Simulation summary

orthorhombic Ag3Co2PdSc3Zn3 in Imm2, no. 44 by PET-OMat-S (machine-learned potential) -> enthalpy of formation -0.25 eV per atom
monoclinic PS2Sc in C2/c, no. 15 by r2SCAN meta-GGA -> enthalpy of formation -1.01 eV per atom
hexagonal Ca2AgCuAs2 (calcium silver copper arsenide) in P-6m2, no. 187 by MS1 -> enthalpy of formation -0.79 eV per atom
trigonal Ga5InN5Sb in P3m1, no. 156 by vdW-DF3-opt1 -> enthalpy of formation -0.31 eV per atom
monoclinic Sr3LaO4 (strontium lanthanum oxide) in C2/m, no. 12 by r2SCAN meta-GGA -> enthalpy of formation -2.95 eV per atom
hexagonal CaNiCuSi (calcium nickel copper silicide) in P-6m2, no. 187 by GGA-PBEsol -> enthalpy of formation -0.45 eV per atom
Ta2CuAs4 in P-4m2 by GGA-PBEsol -> enthalpy of formation -0.12 eV per atom
AgAuZnSiSe4 in I-4 by HSE06 hybrid DFT -> enthalpy of formation -0.40 eV per atom
rhombohedral Rb3Na3As2 (rubidium sodium arsenide) in R-3m, no. 166 by SevenNet-l3i5 (machine-learned potential) -> enthalpy of formation -0.30 eV per atom
monoclinic Ge2Mg2NP3 in C2, no. 5 by PET-OMAD-S (machine-learned potential) -> enthalpy of formation -0.33 eV per atom
In2S2Se in Cc by HSE06 hybrid DFT -> enthalpy of formation -0.64 eV per atom
Ba2AlNbO6 in P4/mmm by r2SCAN meta-GGA -> enthalpy of formation -3.23 eV per atom
rhombohedral Al2As3In3P2 in R3m, no. 160 by PET-OMat-S+D3(BJ) (machine-learned potential) -> enthalpy of formation -0.26 eV per atom
orthorhombic MgScInSi (magnesium scandium indium silicide) in Pmmm, no. 47 by GGA-PBEsol -> enthalpy of formation -0.35 eV per atom
Sn2Cd3STe4 in R3m by r2SCAN meta-GGA -> enthalpy of formation -0.37 eV per atom
hexagonal Ti-Ni-Al compound TiNiAl in P6_3/mmc, no. 194 by DFT-LDA (remark: doubtful: it includes the strain energy of another functional's geometry) -> enthalpy of formation -0.52 eV per atom
cubic O6PRa2Y in Fm-3m, no. 225 by GGA-PBEsol -> enthalpy of formation -2.78 eV per atom
TlSiP in R3m by MACE-MPA-0 (machine-learned potential) -> enthalpy of formation 0.18 eV per atom
tetragonal Ru-Pt compound Ru2Pt in I4/mmm, no. 139 by MACE-MPA-0 (machine-learned potential) -> enthalpy of formation 0.00 eV per atom
tetragonal Hf2O (hafnium oxide) in P4_2/mnm, no. 136 by SevenNet-l3i5 (machine-learned potential) -> enthalpy of formation -1.71 eV per atom
tetragonal Br4Cl2Rb2Ti in I4/mmm, no. 139 by optB88-vdW -> enthalpy of formation -1.97 eV per atom
orthorhombic Al2Ga2PSb3 in Amm2, no. 38 by GGA-PBEsol -> enthalpy of formation -0.16 eV per atom
CaRhP in P63/mmc by PET-OMat-S (machine-learned potential) -> enthalpy of formation -1.00 eV per atom
monoclinic Cl4NaOTa in C2, no. 5 by DFT-LDA -> enthalpy of formation -1.99 eV per atom